First-principles data

Ba₂Mn(AsO₄)₂ (space group P1̄) by r²SCAN+U => mean Bader charge (Ba) 1.67 e, mean Bader charge (Mn) 1.55 e, mean Bader charge (As) 2.78 e, mean Bader charge (O) -1.31 e